DFT results

Calculations on FeNi2Au (space group R-3m) with DFT-PBEsol (remark: doubtful) yield a spin-orbit-induced magnetic anisotropy energy (positive for an easy axis) of 0.054 meV per atom and a K_MCA (> 0 for an easy axis) of 0.692 MJ/m³.
Calculations on BaSbTe2F (space group P4/mmm) with PET-MAD-S 1.6 (machine-learned potential) yield a frequency of the lowest Γ-point optical mode (negative values denote imaginary frequencies) of -85.98 cm-1.